DFT results

vdW-DF-cx predicts that Sr<sub>2</sub>VWO<sub>6</sub> in Fm-3m (remark: not the ground state) has an electronic density of states near the Fermi level (within about 0.2 eV) of 0.398 states/eV per atom, a spin polarisation in the vicinity of the Fermi level of 30.24 % and a maximum local spin moment of 0.758 Bohr magnetons.